DFT results

ordered Hf$_{0.5}$Zr$_{0.5}$O$_2$ (Pc, No. 7), aluminum incorporated on the zirconium sublattice neighboring an oxygen monovacancy (Al$_{\mathrm{Zr}}$–V$_{\mathrm{O}}$), polar orthorhombic phase, Hf and Zr in alternate (001) planes, charge 0, spin 1/2, on the O site with 2 Hf and 2 Zr at a mean 2.19 Å, about C1 symmetry, nucleus: O with 2 Hf at 2.11 to 2.19 Å and 2 Zr at 2.19 to 2.36 Å, 4.11 Å from the atom with the most spin
functional: HSE06
smallest-magnitude principal value of the ¹⁷O hyperfine tensor: -4.82 MHz
oxygen-17 hyperfine interaction tensor eigenvalue with the middle absolute value: -4.97 MHz
largest-magnitude principal value of the ¹⁷O hyperfine tensor: -13.4 MHz
core contribution to the ¹⁷O Fermi contact term: 1.55 MHz

A-type La$_2$O$_3$, nitrogen incorporated on the oxygen sublattice neighboring silicon incorporated on the lanthanum sublattice (N$_{\mathrm{O}}$–Si$_{\mathrm{La}}$), charge +3, spin 1/2, on the O site with 4 La at a mean 2.39 Å, about C1 symmetry, nucleus: O with 1 Si at 1.64 Å and 3 La at 2.43 to 2.59 Å, 2.75 Å from the atom with the most spin
functional: HSE06
smallest-magnitude principal value of the ¹⁷O hyperfine tensor: -1.23 MHz
oxygen-17 hyperfine interaction tensor eigenvalue with the middle absolute value: -1.45 MHz
largest-magnitude principal value of the ¹⁷O hyperfine tensor: -9.66 MHz
core contribution to the ¹⁷O Fermi contact term: 1.98 MHz